Task: estimate the PET-OMat-S (machine-learned potential) result for Zr2HfN3 in Immm.
Answer: bulk modulus 241 GPa